* SrRuP [P4/nmm], -0.8% biaxial strain in the (001) plane: SevenNet-0 (machine-learned potential) volume 25.1 Å³/atom